Calculated properties

[GGA-PBEsol] Ti3O4 [I4/mmm], (100) surface: surface energy γ = 1.03 J/m2
[r²SCAN] Ga3 Mg3 N5(010) [No. 2]: surface energy γ = 1.35 J/m2
[r2SCAN+rVV10] CdC4HO4N3·2H2O [P21/c], (100) surface: surface energy γ = 0.27 J/m2
[r²SCAN] Al7 B16 Bi8 Mn1 O48(100) [No. 5] (remark: perhaps lowered by a distortion): surface energy γ = 0.88 J/m2
[r²SCAN] Ca1 Hf2 N3(10-13) [No. 164]: surface energy γ = 1.59 J/m2
[r2SCAN+rVV10] As1 Be2 P3 Sn2(11-1) [No. 5]: surface energy γ = 1.09 J/m2
[r2SCAN+U+rVV10] spinel CoGa2O4(110): surface energy γ = 1.99 J/m2
[r²SCAN] Ni2 Sb1 Zn1(111) [No. 225], spin polarization neglected: surface energy γ = 0.92 J/m2
[r²SCAN] Co2 Ga9 Y3(013) [No. 71]: surface energy γ = 1.27 J/m2
[r²SCAN] Ge15 O48 Re1 Sn8(010) [No. 1]: surface energy γ = 0.87 J/m2
[r2SCAN+rVV10] CsY3O5 [Pnma], (100) surface: surface energy γ = 0.94 J/m2
[r2SCAN+U+rVV10] Mo1 Nb3 O8(010) [No. 8] (remark: may be polar): surface energy γ = 0.96 J/m2
[r²SCAN] Nb1 Os1 Ta2(111) [No. 225]: surface energy γ = 3.23 J/m2
[r²SCAN] O5 Sb2(100) [No. 15]: surface energy γ = 0.97 J/m2
[r²SCAN] Co1 Ga2 Zr1(101) [No. 107]: surface energy γ = 1.87 J/m2
[r²SCAN] Cu2 Se2 Sn1 Te2 Zn1(010) [No. 1]: surface energy γ = 0.41 J/m2
[r²SCAN] O32 Si1 Sn15(001) [No. 69]: surface energy γ = 1.36 J/m2
[GGA-PBEsol] Ge2 Ir2 Sr1(103) [No. 139]: surface energy γ = 1.28 J/m2
[r²SCAN] Ga1 Ge1 In1 Y2(012) [No. 26]: surface energy γ = 1.14 J/m2
[r²SCAN] HfNi4Pd [F-43m], (331) surface: surface energy γ = 2.49 J/m2
[r2SCAN+rVV10] Sb4 Sr3(101) [No. 43]: surface energy γ = 0.58 J/m2
[r2SCAN+rVV10] Cd2 Hg1 S2 Se1(130) [No. 44]: surface energy γ = 0.54 J/m2
[r²SCAN] α-B2O3 [P3121], (01-11) surface: surface energy γ = 0.38 J/m2 [measured: B2O3 (phase not stated): mean surface energy 0.096 J/m² (solid)]
[r²SCAN] Pd4 W1(0001) [No. 166]: surface energy γ = 1.39 J/m2